Simulation summary

[PET-OMat-S (machine-learned potential)] Mg-Pd-Au compound Mg2PdAu6 in C2/m, (010) facet, thickness t = 5.9 Å: γ_surf = 1.0 J m⁻²
[PET-OMat-S (machine-learned potential)] kotulskite (palladium monotelluride), (10-10) facet, thickness t = 3.6 Å: γ_surf = 0.3 J m⁻²
[DFT (LDA)] Y-Ni-Zn compound Y2NiZn in Fm-3m, (110) facet, thickness t = 7.3 Å (remark: doubtful: it includes the strain energy of another functional's geometry): γ_surf = 1.5 J m⁻²
[DFT-PBEsol] Cd5S3Se2(100) surface in Immm, thickness t = 7.7 Å: γ_surf = 0.6 J m⁻²